Simulation summary

According to r²SCAN, orthorhombic Cu₂MnI₄ (space group #42) (on the lattice of Cu2CoI4) has a magnetic moment per atom of 0.0 μB/atom.
At the HSE06 level, orthorhombic SnGeCSi₅ (space group #16) (-1.5% uniaxial strain along [001]) shows a computed energy gap of 0.0 eV.
At the HSE06 level, tetragonal Co₂Pt₄AuNi (space group #99) shows a magnetic moment per atom of 0.8 μB/atom.
According to SG4, monoclinic Ba₂InGaO₅ (space group #8) (+0.5% biaxial strain in the (001) plane) has an average volume per atom of 16 A^3/atom.